{"formula": "Ti3Ta3Mn6Ge5Si", "sg": "Pm", "xc": "DFT (r2SCAN)", "E_form [eV per atom]": -0.49}
{"formula": "LiCo2Rh", "sg": "C2/m", "xc": "DFT (r2SCAN)", "E_form [eV per atom]": -0.06}
{"formula": "GeMoSe5", "sg": "P1", "case": "ISPIN = 1", "xc": "r2SCAN+rVV10", "E_form [eV per atom]": -0.43}
{"formula": "SrCrTiO6", "sg": "P-1", "xc": "DFT (r2SCAN)", "E_form [eV per atom]": -2.76}